{"compound": "Fe₃CoSn₈", "space_group": "P422, No. 89", "method": "BLYP", "remark": "not the ground state; doubtful: it includes the strain energy of another functional's geometry", "formation enthalpy [eV per atom]": 0.28}
{"compound": "ZrScRh₁₀", "space_group": "C2/m, No. 12", "method": "DFT (PBEsol)", "formation enthalpy [eV per atom]": -0.39}
{"compound": "Ta2CuRuNi2Ga2", "space_group": "C222", "method": "DFT (PBEsol)", "formation enthalpy [eV per atom]": -0.28}
{"compound": "Mg2Cd3Se3Te2", "space_group": "R3m", "method": "SevenNet-0 (machine-learned potential)", "formation enthalpy [eV per atom]": -0.78}
{"compound": "Ti₃Mo₃AgAl", "space_group": "R3, No. 146", "method": "PET-MAD-S 1.6 (machine-learned potential)", "formation enthalpy [eV per atom]": -0.07}
{"compound": "HfTiNi₂Si₈", "space_group": "P2/m, No. 10", "method": "PET-OMat-S (machine-learned potential)", "formation enthalpy [eV per atom]": -0.34}
{"compound": "CaGaTaO₅", "space_group": "C2/c, No. 15", "method": "DFT (r2SCAN)", "formation enthalpy [eV per atom]": -2.93}
{"compound": "Eu₂HfZrP₄", "space_group": "P2/m, No. 10", "method": "hybrid DFT (HSE06)", "remark": "not the ground state", "formation enthalpy [eV per atom]": -1.43}
{"compound": "Sn₆STe₅", "space_group": "P3̄m1, No. 164", "method": "optB86b-vdW", "remark": "doubtful: it includes the strain energy of another functional's geometry", "formation enthalpy [eV per atom]": -0.36}
{"compound": "L12 Pt₃In", "method": "r²SCAN+SOC", "remark": "doubtful: it includes the strain energy of another functional's geometry", "formation enthalpy [eV per atom]": -0.39}
{"compound": "Y₂PtP", "space_group": "Amm2, No. 38", "method": "DFT (r2SCAN)", "formation enthalpy [eV per atom]": -1.49}
{"compound": "PdAu7", "space_group": "Fm-3m", "method": "SG4", "formation enthalpy [eV per atom]": -0.04}